DFT results

GGA-PBEsol run on tetragonal (P42/nmc) Hf0.5Zr0.5O2 with Al on 3.12% of the cation sites and F on 1.56% of the anion sites, stress-free, one quasi-random Zr16Hf15AlO63F cell (remark: not checked against measurements) finished: orientationally averaged ε∞ = 5.30
r2SCAN+rVV10 run on polar orthorhombic (Pca21) HfO2 with Te on 12.5% of the cation sites, stress-free, one quasi-random Hf28Te4O64 cell (remark: not checked against measurements) finished: orientationally averaged ε∞ = 5.00
DFT-LDA run on (Ca, Mo) co-doped monoclinic HfO2 (P21/c) with 6.25% Ca and 6.25% Mo on the cation sites, stress-free, one quasi-random Hf28Ca2Mo2O64 cell (remark: not checked against measurements) finished: orientationally averaged ε∞ = 5.28
HSE run on polar orthorhombic (Pca21) HfO2 with In on 12.5% of the cation sites and Ta on 12.5% of the cation sites, stress-free, one quasi-random Hf24In4Ta4O64 cell (remark: not checked against measurements) finished: orientationally averaged ε∞ = 4.49
HSE run on tetragonal P42/nmc phase of ZrO2 with Mo substituting on 6.25% of the cation sublattice, charge-balanced by vacancies on 3.12% of the cation sites, stress-free, one quasi-random Zr29Mo2O64 cell (remark: not checked against measurements; the tetragonal cell is distorted, and is tetragonal only on average) finished: orientationally averaged ε∞ = 4.73
r2SCAN+rVV10 run on tetragonal (P42/nmc) HfO2 with Y on 6.25% of the cation sites and compensating vacancies on 1.56% of the O sites, clamped to the polar phase's (111) plane at +1% biaxial strain, in its own lowest orientation, one quasi-random Hf30Y2O63 cell (remark: not checked against measurements; the tetragonal cell is distorted, and is tetragonal only on average) finished: orientationally averaged ε∞ = 4.67
r2SCAN+rVV10 run on tetragonal (P42/nmc) Hf0.5Zr0.5O2 with Al on 12.5% of the cation sites and compensating vacancies on 3.12% of the O sites, clamped to the polar phase's (111) plane at 0% biaxial strain, in its own lowest orientation, one quasi-random Hf14Zr14Al4O62 cell (remark: not checked against measurements; the tetragonal cell is distorted, and is tetragonal only on average) finished: orientationally averaged ε∞ = 4.68
GGA-PBEsol run on tetragonal (P42/nmc) HfO2 with La on 6.25% of the cation sites and Ta on 6.25% of the cation sites, clamped to the polar phase's (001) plane at -2% biaxial strain, in its own lowest orientation, one quasi-random Hf28La2Ta2O64 cell (remark: not checked against measurements; the tetragonal cell is distorted, and is tetragonal only on average) finished: orientationally averaged ε∞ = 5.12
HSE run on monoclinic (P21/c) Hf0.5Zr0.5O2 with Fe on 12.5% of the cation sites and compensating vacancies on 3.12% of the O sites, stress-free, one quasi-random Hf14Zr14Fe4O62 cell (remark: not checked against measurements) finished: orientationally averaged ε∞ = 4.43
GGA-PBEsol run on P42/nmc-phase ZrO2 whose cation sites are 6.25% Er and whose O sites are 1.56% vacant, the vacancies compensating the dopant, clamped to the polar phase's (001) plane at 0% biaxial strain, in its own lowest orientation, one quasi-random Zr30Er2O63 cell (remark: not checked against measurements) finished: orientationally averaged ε∞ = 5.46
DFT-LDA run on tetragonal (P42/nmc) HfO2 doped with 3.12 at.% Sn (cation basis), stress-free, one quasi-random Hf31SnO64 cell (remark: not checked against measurements) finished: orientationally averaged ε∞ = 5.22
r2SCAN+rVV10 run on lanthanum- and fluorine-doped tetragonal Hf0.5Zr0.5O2 (space group P42/nmc) with La on 6.25% of the cation sites and F on 3.12% of the anion sites, stress-free, one quasi-random Hf15Zr15La2O62F2 cell (remark: not checked against measurements) finished: orientationally averaged ε∞ = 4.84
r²SCAN run on monoclinic (P21/c) HfO2 with Sc on 3.12% of the cation sites and Ta on 3.12% of the cation sites, stress-free, one quasi-random Hf30ScTaO64 cell (remark: not checked against measurements) finished: orientationally averaged ε∞ = 4.58
GGA-PBEsol run on yttrium- and fluorine-doped tetragonal HfO2 (space group P42/nmc) with Y on 6.25% of the cation sites and F on 3.12% of the anion sites, stress-free, one quasi-random Hf30Y2O62F2 cell (remark: not checked against measurements; the tetragonal cell is distorted, and is tetragonal only on average; the cell is held, and may deform if free) finished: orientationally averaged ε∞ = 5.02
GGA-PBEsol run on monoclinic (P21/c) HfO2 with Al on 3.12% of the cation sites and Ta on 3.12% of the cation sites, stress-free, one quasi-random Hf30AlTaO64 cell (remark: not checked against measurements) finished: orientationally averaged ε∞ = 4.96
r2SCAN+rVV10 run on polar orthorhombic (Pca21) Hf0.5Zr0.5O2 with Al on 3.12% of the cation sites, Y on 3.12% of the cation sites and compensating vacancies on 1.56% of the O sites, stress-free, one quasi-random Hf15Zr15AlYO63 cell (remark: not checked against measurements) finished: orientationally averaged ε∞ = 4.78